Simulation summary

We ran WC on CsO3Br (R3m) and found that its atomic volume is 18.6 A^3/atom.